DFT results

HfZrO$_{4}$ [Pc], tungsten-on-hafnium substitution paired with a magnesium-on-hafnium substitution (W$_\text{Hf}$–Mg$_\text{Hf}$), polar orthorhombic phase, Hf and Zr in alternate (001) planes, charge +1, spin 1/2, about C1 symmetry, nucleus: W with 7 O at 1.77 to 2.27 Å, part of the defect, 3.77 Å from the atom with the most spin by DFT-HSE06 (remark: transition-metal guests' couplings missed their lab check; the isotropic part lacks core polarization; in a test radical the isotropic part was over 25% off the all-electron value) → axial hyperfine parameter b for ¹⁸³W (with A∥ = a + 2b) -0.11 MHz